DFT results

Crystal & Symmetry & System & Theory & Remark & Result \\
\hline
Ga4GeSb2Te & I-4, no. 82 & temperature: 300, grain: 20 & DFT-HSE06 & - & κ_L along c at 300 K (HSE06, phonon BTE) 11.31 W/m-K \\
Sc8C3OS4 & R-3m, no. 166 & - & DFT-r2SCAN & - & heat of formation -1.85 eV per atom \\
Zn2HgSe3 & Cc, no. 9 & - & r²SCANh & - & calculated smallest valence-to-conduction band separation at the same k-point 1.42 eV; calculated SOC-corrected band gap 1.30 eV; mass density 6.38 g/cm3; energy relative to competing phases 8 meV atom⁻¹ \\
PbSb2O6-type SrSb2O6 & P-31m, no. 162 & - & Boltzmann equation in r²SCAN & - & ratio of coherence conductivity κ_c to total lattice thermal conductivity κ_L at 300 K (BTE with the r2SCAN functional) 1.94 %; anisotropy factor κ_lat(max)/κ_lat(min) at T = 300 K from the BTE with the r2SCAN meta-GGA 2.66; smallest eigenvalue of the κ_L tensor at 300 K (r2SCAN-BTE) 4.89 W/m-K; average phonon linewidth-to-frequency ratio at 300 K from the Boltzmann transport equation with r2SCAN 0.96 %; isotropic average of the lattice thermal conductivity at 300 K at the r2SCAN level 10.29 W/m-K \\
Ga2ZnGeN4 & Pmn21, no. 31 & carriers: electrons & full matrix elements in PBEsol, on HSE06's bands & - & electron mobility μ_e (full matrix elements) 1300 cm²/Vs \\
Sn2InBr5 & I4/mcm, no. 140 & - & Boltzmann equation in r²SCAN+rVV10 & - & average phonon linewidth-to-frequency ratio at 300 K from the Boltzmann transport equation with r2SCAN 51.40 % \\
(111) Pr3TlO6 surface & Ia-3, no. 206 & - & DFT-r2SCAN & - & γ_surf 0.72 J m-2 \\
Zn3Sc3N & Fd-3m, no. 227 & - & DFT-r2SCAN & - & calculated band gap 0.00 eV \\
Au6Rb12O & R-3, no. 148 & - & r²SCAN+rVV10 & - & heat of formation -0.29 eV per atom \\
PdGe2 & Pnnm, no. 58 & - & PBEsol with the coupling to phonons & - & Sommerfeld coefficient 3.55 mJ/(mol K²) \\
(20-1) Sn5Se7 surface & C2/m, no. 12 & - & DFT-r2SCAN & - & work function φ 4.53 eV \\
Ga2Si2O7 & P21/c & - & DFT-r2SCAN & - & mass density 4.24 g/cm3; energy relative to competing phases 32 meV atom⁻¹; cohesive energy of the solid 5.74 eV per atom \\
HfNF & P21/c, no. 14 & - & DFT-HSE06 & - & calculated smallest valence-to-conduction band separation at the same k-point 4.15 eV; calculated SOC-corrected band gap 3.68 eV \\
TiW3 & Immm & - & r²SCAN, for the best-conducting or the mean polarisation & above a zero of ε1 at 2.59 eV that is too damped to count & lowest plasmon energy for the most conductive or the average polarisation 15.50 eV \\
InAsS & Pnma, no. 62 & - & DFT (LDA) & - & dS/dΩ of the strongest Raman line with ω > 50 cm⁻¹ 23752.2 10⁻⁹ per cm and steradian; total Raman scattering efficiency above 50 cm⁻¹ (excluding LO modes) 92602.5 10⁻⁹ per cm and steradian; area of the most intense Raman band as a percentage of the total spectral area 26 %; ω_max(Γ) without LO-TO splitting 301 cm⁻¹ \\
PtCaF6 & R-3, no. 148 & - & DFT-HSE06 & - & calculated smallest valence-to-conduction band separation at the same k-point 4.86 eV \\
L12 Mn3Ge & Pm-3m & - & DFT-r2SCAN & - & mass density 7.13 g/cm3; energy relative to competing phases 21 meV atom⁻¹; N(E_F) 0.54 per eV per atom \\
orthorhombic FeB4 & - & - & r²SCAN, from the Fermi surface & - & mean plasma frequency 2.90 eV \\
NbTl3O4 & P63, no. 173 & - & r²SCANh & - & volume per atom 24.7 A^3/atom \\
VFeSbO6 & P42nm, no. 102 & - & r²SCAN+U & - & mass density 5.63 g/cm3; energy relative to competing phases -3 meV atom⁻¹ \\
SnLi2Se3 & Cc, no. 9 & - & AMSET without the carriers' screening of phonons (r²SCAN's bands fitted to HSE06's, with spin-orbit coupling) & - & electron drift mobility μ computed using AMSET at a carrier density of 10¹⁹ cm⁻³ and 600 K 17 cm²/Vs \\
ScB3O6 & C2 & - & r²SCANh & - & calculated band gap 5.84 eV \\
Mg2TeO5 & C2/c & - & DFT-HSE06 & - & calculated smallest valence-to-conduction band separation at the same k-point 4.69 eV; mass density 4.81 g/cm3; energy relative to competing phases 10 meV atom⁻¹ \\
chalcopyrite SnBeP2 & - & - & MPB, on r²SCAN with the gap of HSE06 & - & smallest centre-to-centre separation of a waveguide pair at λ = 1550 nm 1133 nm \\